{"formula": "TS of the oxidative addition Co(CH₂CHCH₂)(CO)₂(g) + HCl(g) → CoH(CH₂CHCH₂)Cl(CO)₂(g)", "case": "singlet path", "xc": "ωB97X-D3(BJ)", "magnitude of ν_imag [1/cm]": 529, "Hirshfeld fragment charge (first reactant) [e]": 0.10}
{"formula": "the transition state of the gas-phase reaction Hf(CH3O)3Cp + cyclo[OSiH2OSiH2] → Hf(OSiH2OSiH2OCH3)(CH3O)2Cp", "case": "singlet path, step 2 of 2; second reactant: a molecular model of a siloxane ring of two Si; surface modeled: silica", "xc": "ωB97X-D3(BJ)", "magnitude of ν_imag [1/cm]": 75, "Hirshfeld fragment charge (first reactant) [e]": 0.16}
{"formula": "transition state of the gas-phase reaction HfCpCl3 + Si(CH3)(OSiH3)3 → Hf(CH3)Cl3 + Si(OSiH3)3(cyclo[CHCHCHCHCH])", "case": "singlet path; second reactant: a molecular model of a methyl; surface modeled: a low-k organosilicate", "xc": "ωB97X-D3(BJ)", "remark": "another of the model's groups binds in the highest saddle, which may lie too low", "magnitude of ν_imag [1/cm]": 146, "Hf–O bond length (additional bond between the reactants) [angstrom]": 2.20, "bond order (Mayer) of the additional Hf···O bonding interaction between the reactants": 0.42, "C–Si bond length (additional bond between the reactants) [angstrom]": 2.54, "bond order (Mayer) of the additional C···Si bonding interaction between the reactants": 0.26, "Hirshfeld fragment charge (first reactant) [e]": -0.06}
{"formula": "activated complex through which TiBr₄ and BCl₃ exchange ligands in the gas phase to form TiBr₃Cl and BBrCl₂", "case": "singlet path, step 2 of 2", "xc": "ωB97X-D3(BJ)", "magnitude of ν_imag [1/cm]": 158, "Hirshfeld fragment charge (first reactant) [e]": 0.09}